DFT results

When the gas-phase dissociative ionization e⁻ + AlMe2(OCH2CF3) → AlMe(OCH2CF3)⁺ (rearranged) + CH3 + 2 e⁻ is calculated with B2GP-PLYP-D3(BJ)//ωB97X-D3(BJ) (remark: not checked against measurements), the thermochemical threshold energy at 0 K is 9.54 eV. When the process WO<sub>3</sub>(g) + e⁻ → WO<sub>2</sub>(g) + O⁺(g) + 2e⁻ is calculated with CCSD(T)//ωB97X-D3(BJ) (remark: not checked against measurements), the thermochemical threshold energy at 0 K is 19.62 eV. When the gas-phase dissociative ionization e⁻ + Co(NH2)(chd) → Co(chd)⁺ + NH2 + 2 e⁻ (chd: 1,3-cyclohexadiene) is calculated with ωB97M-V//ωB97X-D3(BJ) (remark: not checked against measurements; a ground state's spin is unsure), the thermochemical threshold energy at 0 K is 9.14 eV. We ran CCSD(T)//ωB97X-D3(BJ) on the process ZrF(g) + e⁻ → Zr⁺(g) + F(g) + 2e⁻ (remark: not checked against measurements; a ground state's spin is unsure; an atom's spin-orbit lowering may be too small) and found that its thermochemical threshold energy at 0 K is 13.06 eV. We ran B2GP-PLYP-D3(BJ)//ωB97X-D3(BJ) on the OH⁻ + HfCl fragmentation channel in DEA to gaseous HfCl(OH) (remark: not checked against measurements; the spin-orbit correction may lower a closed shell slightly too much; spin-contaminated) and found that its thermochemical threshold energy at 0 K is 4.10 eV. When the gas-phase dissociative electron attachment e⁻ + Zr(SiMe3)Cl3 → ZrCl3⁻ + SiMe3 is calculated with B2GP-PLYP-D3(BJ)//ωB97X-D3(BJ) (remark: not checked against measurements; a ground state's spin is unsure; spin-contaminated), the thermochemical threshold energy at 0 K is 1.23 eV. We ran r²SCAN-D4//ωB97X-D3(BJ) on gas-phase negative ion formation via e⁻ + GaOI → GaI⁻ + O (remark: not checked against measurements) and found that its thermochemical threshold energy at 0 K is 2.81 eV. When the gas-phase dissociative ionization e⁻ + HfF4(OMe2) → HfF4⁺ + Me2O + 2 e⁻ is calculated with PBE0-D3(BJ)//ωB97X-D3(BJ) (remark: not checked against measurements), the thermochemical threshold energy at 0 K is 14.69 eV. When electron-impact polar dissociation of PO gas to O⁻ + P⁺ is calculated with CCSD(T)//ωB97X-D3(BJ) (remark: not checked against measurements), the thermochemical threshold energy at 0 K is 15.08 eV. When the gas-phase dissociative ionization e⁻ + Ru(C4H6)(CO) → Ru(CO)⁺ + 1,3-C4H6 + 2 e⁻ (ligand: butadiene) is calculated with r²SCAN-D4//ωB97X-D3(BJ) (remark: not checked against measurements), the thermochemical threshold energy at 0 K is 10.48 eV. We ran ωB97M-V//ωB97X-D3(BJ) on the gas-phase dissociative electron attachment e⁻ + Pd(allyl)H → Pd(allyl)⁻ (rearranged) + H (remark: not checked against measurements) and found that its thermochemical threshold energy at 0 K is 1.88 eV. When gas-phase negative ion formation via e⁻ + TaCl<sub>4</sub>I → TaCl<sub>4</sub>⁻ + I is calculated with B2GP-PLYP-D3(BJ)//ωB97X-D3(BJ) (remark: not checked against measurements; includes a large, rough spin-orbit shift; a ground state's spin is unsure), the thermochemical threshold energy at 0 K is 0.66 eV.